The initial uptake of SiHCl3 with no inhibitor on (2×1)-reconstructed Si(100) with each dimer atom capped by a single Cl compared with amorphous SiO2 bearing 4.1 OH/nm² (precursor at 10 Pa) was studied in transition-state theory on rev-vdW-DF2//r2SCAN+rVV10 (no better than guessing on published processes) (remark: this method missed its lab check on sticking probabilities; first steps on ideal surfaces, not a film's selectivity; one patch of a glass that a learned potential made; the limits are for a further step that takes 1 s or no time; the slab has a lower form; this approach missed its lab check on selectivity; uptake on Cl-terminated Si may be too high), where its lower-limit uptake-rate ratio of chlorine-passivated silicon to SiO2 at 400 °C (log10 scale) equals -22.8, its lower-limit uptake-rate ratio of chlorine-passivated silicon to SiO2 at 500 °C (log10 scale) equals -21.4, its lower-limit uptake-rate ratio of chlorine-passivated silicon to SiO2 at 600 °C (log10 scale) equals -20.3, its upper-bound log10 relative uptake rate on Cl-passivated Si with respect to SiO2 at 400 °C equals -9.1, its upper-bound log10 relative uptake rate on Cl-passivated Si with respect to SiO2 at 500 °C equals -7.7 and its upper-bound log10 relative uptake rate on Cl-passivated Si with respect to SiO2 at 600 °C equals -6.7.